Calculated properties

crystal	space group	system	theory	calculated bandgap [eV]
LaOs₂Si₂	I4/mmm, No. 139	no spin	r²SCAN	0.0
LiZrRhPb	F4̄3m, No. 216	-	r²SCAN	0.0